DFT results

[r2SCAN+rVV10] PrAuTe2 (Pbcm), (111) surface: surface formation energy = 0.65 J/m^2
[r2SCAN+rVV10] CdInPS (R3m): lattice thermal conductivity along the most conductive direction at 300 K (BTE, r2SCAN) = 18.17 W/m·K
[the Bethe-Salpeter equation for an X-ray absorption spectrum (on r2SCAN's bands)] Ba₂Cu₃VS₆ (C2/c): Bethe–Salpeter S 1s photoabsorption cross section at the lowest-energy peak = 0.27 Mb
[r²SCAN] Sc₅Pt₂ (Ibam): ΔE_f = -0.87 eV/atom